Calculated properties

Task: estimate the r2SCAN result for LaPt [Cmcm].
Answer: plasma frequency 5.25 eV, rms Fermi velocity 6.05 ×10⁵ m/s, resistivity times mean free path 11.3 ×10⁻¹⁶ Ω m², lowest plasma frequency 4.36 eV, highest plasma frequency 6.07 eV and resistivity times mean free path along best axis 8.53 ×10⁻¹⁶ Ω m²

Q: What does r2SCAN give for Hf4Zn3Ga [Pmmm]?
A: The plasma frequency is 3.33 eV, the rms Fermi velocity is 3.87 ×10⁵ m/s, the resistivity times mean free path is 18.3 ×10⁻¹⁶ Ω m², the lowest plasma frequency is 2.89 eV, the highest plasma frequency is 3.62 eV and the resistivity times mean free path along best axis is 15.2 ×10⁻¹⁶ Ω m².